{"compound": "SrSnGe", "space_group": "P3m1", "method": "r2SCAN", "average volume of strontium atoms by Bader partitioning [Å^3]": 21.1, "average volume of tin atoms by Bader partitioning [Å^3]": 35.4, "average volume of germanium atoms by Bader partitioning [Å^3]": 31.4}
{"compound": "CsLaVSe4", "space_group": "P21/m", "method": "r2SCAN+rVV10", "average volume of cesium atoms by Bader partitioning [Å^3]": 39.0, "average volume of lanthanum atoms by Bader partitioning [Å^3]": 22.4, "average volume of vanadium atoms by Bader partitioning [Å^3]": 11.1, "average volume of selenium atoms by Bader partitioning [Å^3]": 37.4}
{"compound": "herderite (CaBe(PO4)F)", "method": "r2SCAN", "average volume of calcium atoms by Bader partitioning [Å^3]": 11.8, "average volume of beryllium atoms by Bader partitioning [Å^3]": 1.3, "average volume of phosphorus atoms by Bader partitioning [Å^3]": 2.6, "average volume of oxygen atoms by Bader partitioning [Å^3]": 14.6, "average volume of fluorine atoms by Bader partitioning [Å^3]": 14.0}
{"compound": "LaMg5Sn2", "space_group": "Immm", "method": "r2SCAN", "average volume of lanthanum atoms by Bader partitioning [Å^3]": 28.5, "average volume of magnesium atoms by Bader partitioning [Å^3]": 11.5, "average volume of tin atoms by Bader partitioning [Å^3]": 54.2}
{"compound": "Ba3CaRe2N6", "space_group": "P-3m1", "method": "r2SCAN", "average volume of barium atoms by Bader partitioning [Å^3]": 26.8, "average volume of calcium atoms by Bader partitioning [Å^3]": 12.1, "average volume of rhenium atoms by Bader partitioning [Å^3]": 23.0, "average volume of nitrogen atoms by Bader partitioning [Å^3]": 18.3}
{"compound": "Cu2HgSiTe2S2", "space_group": "C2", "method": "r2SCAN", "average volume of copper atoms by Bader partitioning [Å^3]": 15.4, "average volume of mercury atoms by Bader partitioning [Å^3]": 26.1, "average volume of silicon atoms by Bader partitioning [Å^3]": 11.4, "average volume of tellurium atoms by Bader partitioning [Å^3]": 33.7, "average volume of sulfur atoms by Bader partitioning [Å^3]": 25.4}
{"compound": "Ca3CuGe2", "space_group": "Pnma", "method": "r2SCAN", "average volume of calcium atoms by Bader partitioning [Å^3]": 15.8, "average volume of copper atoms by Bader partitioning [Å^3]": 21.1, "average volume of germanium atoms by Bader partitioning [Å^3]": 39.8}
{"compound": "Rb2CeYSe4", "space_group": "P2/m", "method": "r2SCAN+rVV10", "average volume of rubidium atoms by Bader partitioning [Å^3]": 28.6, "average volume of cerium atoms by Bader partitioning [Å^3]": 21.3, "average volume of yttrium atoms by Bader partitioning [Å^3]": 15.7, "average volume of selenium atoms by Bader partitioning [Å^3]": 39.5}
{"compound": "Au2AgAl", "space_group": "Imm2", "method": "r2SCAN", "average volume of gold atoms by Bader partitioning [Å^3]": 21.1, "average volume of silver atoms by Bader partitioning [Å^3]": 16.5, "average volume of aluminum atoms by Bader partitioning [Å^3]": 8.1}
{"compound": "ScTiSi2", "space_group": "Amm2", "method": "r2SCAN", "average volume of scandium atoms by Bader partitioning [Å^3]": 10.8, "average volume of titanium atoms by Bader partitioning [Å^3]": 11.8, "average volume of silicon atoms by Bader partitioning [Å^3]": 21.4}
{"compound": "GdRu4B4", "space_group": "I41/acd", "method": "r2SCAN", "average volume of gadolinium atoms by Bader partitioning [Å^3]": 14.8, "average volume of ruthenium atoms by Bader partitioning [Å^3]": 14.6, "average volume of boron atoms by Bader partitioning [Å^3]": 7.9}
{"compound": "Pt5Bi8I3", "space_group": "C2/m", "method": "r2SCAN+rVV10", "average volume of platinum atoms by Bader partitioning [Å^3]": 21.2, "average volume of bismuth atoms by Bader partitioning [Å^3]": 27.1, "average volume of iodine atoms by Bader partitioning [Å^3]": 44.5}
{"compound": "Y2Cu3Ga5", "space_group": "Ibam", "method": "r2SCAN", "average volume of yttrium atoms by Bader partitioning [Å^3]": 16.0, "average volume of copper atoms by Bader partitioning [Å^3]": 16.4, "average volume of gallium atoms by Bader partitioning [Å^3]": 18.0}
{"compound": "MnPa6Cl15", "space_group": "Fmm2", "method": "r2SCAN+U+rVV10", "average volume of manganese atoms by Bader partitioning [Å^3]": 20.1, "average volume of protactinium atoms by Bader partitioning [Å^3]": 21.7, "average volume of chlorine atoms by Bader partitioning [Å^3]": 32.5}
{"compound": "Ca2PtCuN", "space_group": "P4/mmm", "method": "r2SCAN", "average volume of calcium atoms by Bader partitioning [Å^3]": 12.7, "average volume of platinum atoms by Bader partitioning [Å^3]": 33.2, "average volume of copper atoms by Bader partitioning [Å^3]": 15.6, "average volume of nitrogen atoms by Bader partitioning [Å^3]": 14.0}
{"compound": "Cs3Bi(PO4)2", "space_group": "P-3m1", "method": "r2SCAN", "average volume of cesium atoms by Bader partitioning [Å^3]": 33.0, "average volume of bismuth atoms by Bader partitioning [Å^3]": 17.5, "average volume of phosphorus atoms by Bader partitioning [Å^3]": 2.8, "average volume of oxygen atoms by Bader partitioning [Å^3]": 16.9}
{"compound": "BaMg2PtGa", "space_group": "P4/mmm", "method": "r2SCAN", "average volume of barium atoms by Bader partitioning [Å^3]": 32.0, "average volume of magnesium atoms by Bader partitioning [Å^3]": 10.6, "average volume of platinum atoms by Bader partitioning [Å^3]": 49.1, "average volume of gallium atoms by Bader partitioning [Å^3]": 25.4}
{"compound": "Y3Zn2", "space_group": "P4/mbm", "method": "r2SCAN", "average volume of yttrium atoms by Bader partitioning [Å^3]": 20.8, "average volume of zinc atoms by Bader partitioning [Å^3]": 32.1}
{"compound": "LaPt3In3", "space_group": "P63/m", "method": "r2SCAN", "average volume of lanthanum atoms by Bader partitioning [Å^3]": 20.8, "average volume of platinum atoms by Bader partitioning [Å^3]": 24.4, "average volume of indium atoms by Bader partitioning [Å^3]": 22.6}
{"compound": "BaP3", "space_group": "C2/m", "method": "r2SCAN", "average volume of barium atoms by Bader partitioning [Å^3]": 26.7, "average volume of phosphorus atoms by Bader partitioning [Å^3]": 24.0}
{"compound": "Cu2CdSiTe2Se2", "space_group": "Fmm2", "method": "r2SCAN+rVV10", "average volume of copper atoms by Bader partitioning [Å^3]": 16.0, "average volume of cadmium atoms by Bader partitioning [Å^3]": 22.4, "average volume of silicon atoms by Bader partitioning [Å^3]": 13.1, "average volume of tellurium atoms by Bader partitioning [Å^3]": 35.4, "average volume of selenium atoms by Bader partitioning [Å^3]": 29.8}
{"compound": "C20H28Br2N8", "space_group": "P-1", "method": "r2SCAN+rVV10", "average volume of carbon atoms by Bader partitioning [Å^3]": 8.7, "average volume of hydrogen atoms by Bader partitioning [Å^3]": 6.4, "average volume of nitrogen atoms by Bader partitioning [Å^3]": 13.0, "average volume of bromine atoms by Bader partitioning [Å^3]": 35.6}
{"compound": "Mo2NiRh", "space_group": "Pmmn", "method": "r2SCAN", "average volume of molybdenum atoms by Bader partitioning [Å^3]": 13.6, "average volume of nickel atoms by Bader partitioning [Å^3]": 11.8, "average volume of rhodium atoms by Bader partitioning [Å^3]": 15.7}
{"compound": "RaSrHfZrO6", "space_group": "P21/m", "method": "r2SCAN", "average volume of radium atoms by Bader partitioning [Å^3]": 24.6, "average volume of strontium atoms by Bader partitioning [Å^3]": 17.0, "average volume of hafnium atoms by Bader partitioning [Å^3]": 9.8, "average volume of zirconium atoms by Bader partitioning [Å^3]": 9.9, "average volume of oxygen atoms by Bader partitioning [Å^3]": 14.0}